Simulation summary

- orthorhombic antipolar Hf0.5Zr0.5O2 (space group No. 61, Pbca) containing gadolinium on 6.25% of its cation sites and charge-balancing oxygen vacancies on 1.56% of its O sites, polar-phase (001) in-plane lattice, ε∥ = +1%, this phase in its lowest-energy epitaxial orientation, single quasirandom Hf15Zr15Gd2O63 supercell: r2SCAN+rVV10 effective coordination number of Gd 6.4, mean bond length of gadolinium atoms 2.296 Å, effective coordination number of Hf 6.8, mean bond length of hafnium atoms 2.139 Å, effective coordination number of Zr 6.7, mean bond length of zirconium atoms 2.151 Å